Simulation summary

Within HSE06 hybrid DFT, the Ba$_{3}$MoO$_{6}$(010) surface [C2/m, #12] (t$_{film}$ = 9.1 Å) (remark: doubtful: the cells may differ in a second way, such as a distortion that only some of them made, so their differences needn't come from the stated change) is found to have a VBM depth below vacuum of 5.55 eV.
A neutral zinc-on-silver antisite defect (site 1 of 7) in AuAg$_{14}$Zn [Amm2, #38] (32-atom cell, chemical potentials of the pure elements) was studied in PET-OMAD-S (machine-learned potential), where its formation enthalpy equals -0.16 eV.
A sheet of Hf2S3Se [Pm] (3 layers) was studied in HISS+SOC, where its calculated band gap equals 1.87 eV.
Within r2SCAN meta-GGA, Cu substituting for Si in orthorhombic BeSiN2 [Pna21] (1 in 8) is found to have a substitution energy E$_{sub}$ of 7.72 eV.
Within r2SCAN meta-GGA, the neutral strontium vacancy in Sr$_{2}$OsO$_{6}$ [P$\bar{3}$, #147] (supercell of 27 atoms) is found to have an average displacement of first-nearest-neighbor atoms away from the defect site of 0.041 Å and a largest atomic shift in the host crystal of 0.669 Å.
Within r²SCAN+D3(BJ), Hf2ZrS3Se3 [R3] is found to have an E$_{form}$ of -1.73 eV atom⁻¹.
Within AM05, a neutral H interstitial in RbAgSiF6 [P312] (27-atom cell) is found to have a total spin moment per cell of 1 Bohr magnetons and a max. atomic spin moment m$_{s}$ of 0.315 Bohr magnetons.
Within r2SCAN meta-GGA, LaNi2SbN [Cmcm] is found to have an E$_{form}$ of -0.72 eV atom⁻¹.
Within r2SCAN meta-GGA, La$_{2}$PdNi$_{4}$Sb$_{3}$ [P$\bar{4}$m2, #115] is found to have a DOS near E$_{F}$ (about ±0.4 eV) of 0.666 states/eV per atom.
A lithium dopant on a cadmium site in FrCdCl$_{3}$ [Pm$\bar{3}$m, #221] (1/8 substitution) was studied in r2SCAN meta-GGA (remark: doubtful), where its total spin moment per cell equals 1 Bohr magnetons.
Within HISS, CaMgSb [I4/mmm] is found to have a DOS near E$_{F}$ (about ±0.2 eV) of 0.155 states/eV per atom.
Within DFT (PBEsol), a chromium dopant on a vanadium site (site 2 of 3) in V$_{3}$RuNi$_{3}$Si$_{5}$ [R3m, #160] (1/9 substitution) is found to have a DOS near E$_{F}$ (about ±0.4 eV) of 0.654 states/eV per atom, a spin polarisation in the vicinity of the Fermi level of 2.81 %, a total spin moment per cell of 2.495 Bohr magnetons and a max. atomic spin moment m$_{s}$ of 2.126 Bohr magnetons.
Within HSE06 hybrid DFT, the Ga$_{4}$BNP$_{4}$(010) surface [Cm, #8] (t$_{film}$ = 5.4 Å) is found to have a calculated band gap of 1.12 eV.
Within SevenNet-0 (machine-learned potential), Hf6MnVN2 [Amm2] is found to have a Debye temperature from elastic wave velocities of 231.3 K.
Within PET-OMat-S (machine-learned potential), the (10-10) surface of UPt3 [P63/mmc] (9.8 Å film) is found to have a surface energy per unit area of 1.58 J m-2.
Within r2SCAN meta-GGA, a cobalt dopant on an iridium site in NbRuIr$_{2}$ [P4/mmm, #123] (1/16 substitution) is found to have a DOS near E$_{F}$ (about ±0.4 eV) of 0.680 states/eV per atom.